DFT results

Ca2Al2Se5 in P-3m1, no. 164, (0001)-plane biaxial strain: +1.5% by MACE-MPA-0+D3(BJ) (machine-learned potential) => energy relative to the unstrained cell 3.030 meV/atom, mean in-plane stress, positive in tension 1.227 GPa
hexagonal-diamond Ge, (11-20)-plane biaxial strain: +2.4% by optB88-vdW => energy relative to the unstrained cell 11.14 meV/atom, mean in-plane stress, positive in tension 2.941 GPa
Mg3HgTe4 in P-43m, +3% uniaxial strain along [001], other dimensions held by AM05 => energy relative to the unstrained cell 4.581 meV/atom, uniaxial stress, positive in tension 1.382 GPa
h-MgO in P63/mmc, -1.5% biaxial strain in the (11-20) plane by GGA-PBEsol => energy relative to the unstrained cell 2.919 meV/atom, mean in-plane stress, positive in tension -2.776 GPa
Ba3Lu4O9 in R3, no. 146, sheared by +0.75% between the [1-100] and [0001] axes by GGA-PBEsol => energy relative to the unstrained cell 0.117 meV/atom, shear stress 0.315 GPa
CsAg2RhF6 in R-3, no. 148, +1.6% strain applied along the [11-20] axis by PET-OMat-S (machine-learned potential) => energy relative to the unstrained cell 0.437 meV/atom, uniaxial stress, positive in tension 0.475 GPa
Ga3Al2Bi3Sb2 in C2, no. 5, (001)-plane biaxial strain: +0.8% by r²SCAN => energy relative to the unstrained cell 0.986 meV/atom, mean in-plane stress, positive in tension 0.660 GPa
CsLi2BiBr6 in R-3, +1% biaxial strain in the (10-10) plane by GGA-PBEsol => energy relative to the unstrained cell 0.543 meV/atom, mean in-plane stress, positive in tension 0.239 GPa